Computed values

- (100) silicon with a 2×1 dimer reconstruction and every dimer atom singly F-terminated, etch step (*Si)2(*SiF)Si• + HCl(g) → (*Si)2(*SiF)SiCl + H(g) (the dangling bond taking Cl from HCl), 1.18 nm² surface cell: RPBE//r2SCAN+rVV10 (remark: not checked against measurements) adsorption energy ΔE_ads of the unreacted species (more negative = more strongly bound) 0.14 eV, overall reaction energy (isolated reactants to isolated products) 0.67 eV, energy of the adsorbed products relative to the separated reactants 0.70 eV, E_des of the gaseous product -0.03 eV